Calculated properties

[PBEsol+DMFT] WC-type NbN (P6̄m2): max. long-lived d moment (PM state) = 0.068 μB, max. d-shell μ_inst = 1.566 μB, quasiparticle mass enhancement factor m*/m_b = 1.075
[PBEsol+DMFT] Ni₄Au (C2/m), lattice parameters set to Pt₄Au values: max. long-lived d moment (PM state) = 0.737 μB, max. d-shell μ_inst = 1.052 μB, quasiparticle mass enhancement factor m*/m_b = 4.444
[PBEsol+DMFT] Ba₃Fe₂PbO₉ (P3̄m1) (remark: not the ground state): max. long-lived d moment (PM state) = 3.696 μB, max. d-shell μ_inst = 3.865 μB
[PBEsol+DMFT] CaMnTe2O8 (C2/m): max. long-lived d moment (PM state) = 2.954 μB, max. d-shell μ_inst = 3.147 μB
[PBEsol+DMFT] HfZrTiTe6 (P312): max. long-lived d moment (PM state) = 0.123 μB, max. d-shell μ_inst = 1.527 μB, quasiparticle mass enhancement factor m*/m_b = 1.076
[PBEsol+DMFT] VCoSi (F4̄3m): max. long-lived d moment (PM state) = 0.046 μB, max. d-shell μ_inst = 1.823 μB
[PBEsol+DMFT] MnCoNi₄ (Pmmm): max. long-lived d moment (PM state) = 3.343 μB, max. d-shell μ_inst = 3.549 μB
[PBEsol+DMFT] FeCu₅Pt₂ (I4/mmm) (remark: not the ground state): max. long-lived d moment (PM state) = 2.722 μB, max. d-shell μ_inst = 2.857 μB
[PBEsol+DMFT] β-Nb₂C (P3̄1m): max. long-lived d moment (PM state) = 0.063 μB, max. d-shell μ_inst = 1.691 μB, quasiparticle mass enhancement factor m*/m_b = 1.087
[PBEsol+DMFT] Fe₅SiAs (P4/mmm), -3% biaxial strain parallel to (001), zero out-of-plane strain: max. long-lived d moment (PM state) = 1.657 μB, max. d-shell μ_inst = 2.197 μB
[PBEsol+DMFT] Ti₃Se₅S (P31m): max. long-lived d moment (PM state) = 0.056 μB, max. d-shell μ_inst = 1.466 μB, quasiparticle mass enhancement factor m*/m_b = 1.094
[PBEsol+DMFT] Ta₂NbGe₆ (C222): max. long-lived d moment (PM state) = 0.046 μB, max. d-shell μ_inst = 1.726 μB, quasiparticle mass enhancement factor m*/m_b = 1.026
[PBEsol+DMFT] L10 PtMn, uniaxial [001] strain of +0.8%: max. long-lived d moment (PM state) = 3.937 μB, max. d-shell μ_inst = 4.041 μB
[PBEsol+DMFT] FeB (Cmcm): max. long-lived d moment (PM state) = 0.982 μB, max. d-shell μ_inst = 1.924 μB, quasiparticle mass enhancement factor m*/m_b = 2.746
[PBEsol+DMFT] Co₂GaGe (Fm3̄m), ε_biax = +1.5% in the (001) plane: max. long-lived d moment (PM state) = 0.355 μB, max. d-shell μ_inst = 1.384 μB, quasiparticle mass enhancement factor m*/m_b = 1.666
[PBEsol+DMFT] HfZr2VN4 (I4/mmm) (remark: not the ground state): max. long-lived d moment (PM state) = 2.087 μB, max. d-shell μ_inst = 2.490 μB
[PBEsol+DMFT] ZrCrN (P4/nmm): max. long-lived d moment (PM state) = 0.394 μB, max. d-shell μ_inst = 2.057 μB, quasiparticle mass enhancement factor m*/m_b = 1.419
[PBEsol+DMFT] HfRh4Zn2Al (P4/mmm): max. long-lived d moment (PM state) = 0.028 μB, max. d-shell μ_inst = 1.122 μB, quasiparticle mass enhancement factor m*/m_b = 1.076
[PBEsol+DMFT] Fe₄SbAs (Imma): max. long-lived d moment (PM state) = 2.472 μB, max. d-shell μ_inst = 2.702 μB
[PBEsol+DMFT] ScNi₄Ag (F4̄3m): max. long-lived d moment (PM state) = 0.149 μB, max. d-shell μ_inst = 1.008 μB, quasiparticle mass enhancement factor m*/m_b = 1.609
[PBEsol+DMFT] Au₃NbSeS₂Te (Cm): max. long-lived d moment (PM state) = 0.000 μB, max. d-shell μ_inst = 1.688 μB
[PBEsol+DMFT] Ru₂Al₃ (I4/mmm), ε_biax = -4.5% in the (110) plane: max. long-lived d moment (PM state) = 0.000 μB, max. d-shell μ_inst = 1.341 μB, quasiparticle mass enhancement factor m*/m_b = 1.069
[PBEsol+DMFT] ZrMn2As2 (I4/mmm): max. long-lived d moment (PM state) = 2.871 μB, max. d-shell μ_inst = 3.204 μB
[PBEsol+DMFT] V₂Sn (I4/mmm): max. long-lived d moment (PM state) = 0.231 μB, max. d-shell μ_inst = 1.928 μB, quasiparticle mass enhancement factor m*/m_b = 1.347
[PBEsol+DMFT] pyrochlore Lu₂V₂O₇ (Fd3̄m): max. long-lived d moment (PM state) = 0.983 μB, max. d-shell μ_inst = 1.523 μB
[PBEsol+DMFT] FePd₂Pt (Fmmm): max. long-lived d moment (PM state) = 2.946 μB, max. d-shell μ_inst = 3.071 μB
[PBEsol+DMFT] NbNiCo₄ (F4̄3m), lattice parameters set to NbRhCo₄ values: max. long-lived d moment (PM state) = 0.507 μB, max. d-shell μ_inst = 1.756 μB, quasiparticle mass enhancement factor m*/m_b = 1.891
[PBEsol+DMFT] Rh2Co3Ni (C2/m), -1% uniaxial strain along [001]: max. long-lived d moment (PM state) = 0.982 μB, max. d-shell μ_inst = 1.708 μB, quasiparticle mass enhancement factor m*/m_b = 2.219
[PBEsol+DMFT] RuSi (Pnma): max. long-lived d moment (PM state) = 0.095 μB, max. d-shell μ_inst = 1.437 μB, quasiparticle mass enhancement factor m*/m_b = 1.150
[PBEsol+DMFT] Co₅PtCu₆ (P6̄2m): max. long-lived d moment (PM state) = 1.012 μB, max. d-shell μ_inst = 1.647 μB, quasiparticle mass enhancement factor m*/m_b = 2.703
[PBEsol+DMFT] MoSi₃C₄ (P3m1): max. long-lived d moment (PM state) = 0.150 μB, max. d-shell μ_inst = 1.743 μB, quasiparticle mass enhancement factor m*/m_b = 1.128
[PBEsol+DMFT] LiRh₂Ge (Fm3̄m): max. long-lived d moment (PM state) = 0.027 μB, max. d-shell μ_inst = 1.141 μB, quasiparticle mass enhancement factor m*/m_b = 1.107